First-principles data

crystal  symmetry  method  remark  formation energy [eV per atom]
Ge2Si2C  Cm  vdW-DF3-opt1  doubtful: it includes the strain energy of another functional's geometry  0.27